Simulation summary

Compound; Space group; Functional; ΔHf [eV per atom]
Ge₂SbGaTe₅; P3m1; vdW-DF-C09; -0.14
Sn₂GeSi₅; P3m1; DFT-r2SCAN; 0.17